Calculated properties

We ran r2SCAN+rVV10 with HSE06 band edges on yttrium nitride (100) on CZTS(001) and found that its valence band step from Cu2ZnSnS4 to YN is 0.219 eV and its conduction band step from Cu2ZnSnS4 to YN is -0.0461 eV.
When the magnesium orthosilicate (100)/RbO(011) interface is calculated with r2SCAN+rVV10, the work of separation is 1.04 J m⁻², the shortest distance across the interface is 2.03 angstrom and the interface dipole potential is 1.83 eV.